DFT results

Q: What does DFT (r2SCAN) give for a silicon-on-germanium substitution (SiGe) (site 1 of 3) in Cu3Ge4La2Mn in C222 (1 in 12)?
A: The electronic density of states near the Fermi level (within about 0.4 eV) is 0.292 states/eV per atom, the degree of spin polarisation around E_F is 14.80 %, the total spin magnetic moment of the cell is 12.26 μ_B and the highest spin moment of any atom is 3.952 μ_B.

Q: What does hybrid DFT (HSE06) give for AlPt2 in Pnma?
A: The electronic density of states near the Fermi level (within about 0.4 eV) is 0.277 states/eV per atom.

Q: What does vdW-DF3-opt1 give for AsPt3V12 in Pmmm (remark: doubtful: the average over energy may be far from the value at the Fermi level itself, and can even change the other way)?
A: The electronic density of states near the Fermi level (within about 0.4 eV) is 1.150 states/eV per atom.

Task: estimate the rVV10 result for a phosphorus-on-selenium substitution (PSe) (site 2 of 2) in Se2Zr in P63/mmc (1 in 24).
Answer: electronic density of states near the Fermi level (within about 0.4 eV) 0.375 states/eV per atom

Q: What does HSE12 give for a neutral Si vacancy (site 2 of 3) in Sr2Mg5Si3 in P4mm (30-atom cell)?
A: The electronic density of states near the Fermi level (within about 0.4 eV) is 0.187 states/eV per atom.

Task: estimate the DFT (PBEsol) result for a neutral vacancy on the hafnium sublattice (VHf) in Hf4MgN5 in I4/m (30-atom cell).
Answer: electronic density of states near the Fermi level (within about 0.4 eV) 0.171 states/eV per atom

Q: What does DFT (r2SCAN) give for Al4FeMn8V3 in Pm-3m (remark: doubtful)?
A: The electronic density of states near the Fermi level (within about 0.4 eV) is 0.462 states/eV per atom, the degree of spin polarisation around E_F is 16.00 %, the highest spin moment of any atom is 3.252 μ_B and the excess enthalpy over a mechanical mixture of Fm-3m Mn2FeAl and Fm-3m Mn2VAl is -1.753 meV per atom.

Task: estimate the DFT (r2SCAN) result for Au2SbY5 in I4/mcm.
Answer: electronic density of states near the Fermi level (within about 0.4 eV) 0.778 states/eV per atom

Q: What does MS-PBEl give for Fe4Pt3Pd in P4/mmm?
A: The electronic density of states near the Fermi level (within about 0.4 eV) is 0.662 states/eV per atom, the degree of spin polarisation around E_F is -50.43 % and the highest spin moment of any atom is 3.158 μ_B.

Task: estimate the optB86b-vdW result for neutral antisite magnesium on the calcium sublattice (MgCa) in Al4Ca2Ga3Mg in P-4m2 (30-atom cell).
Answer: electronic density of states near the Fermi level (within about 0.4 eV) 0.308 states/eV per atom

Q: What does optB88-vdW give for a neutral native hafnium interstitial (Hf_i) in C2Hf3Sb in P63/mmc (36-atom cell)?
A: The electronic density of states near the Fermi level (within about 0.4 eV) is 0.358 states/eV per atom.

Q: What does hybrid DFT (HSE06) give for IrPt2Zr in P4/mmm?
A: The electronic density of states near the Fermi level (within about 0.4 eV) is 0.448 states/eV per atom.

Task: estimate the DFT-LDA result for a neutral La-on-Y antisite in Mg5LaY2 in I4/mmm (40-atom cell).
Answer: electronic density of states near the Fermi level (within about 0.4 eV) 0.837 states/eV per atom

Task: estimate the r²SCAN+rVV10 result for a cobalt-on-platinum substitution (CoPt) in PtZn3 in Pm-3m (1 in 8).
Answer: electronic density of states near the Fermi level (within about 0.4 eV) 0.336 states/eV per atom

Q: What does TM give for WHg2TlF6 in Immm?
A: The electronic density of states near the Fermi level (within about 0.4 eV) is 0.826 states/eV per atom.

Task: estimate the AM05 result for Fe2Mn3Ni3Pd2 in P4mm.
Answer: electronic density of states near the Fermi level (within about 0.4 eV) 0.889 states/eV per atom, degree of spin polarisation around E_F -33.25 % and highest spin moment of any atom 3.481 μ_B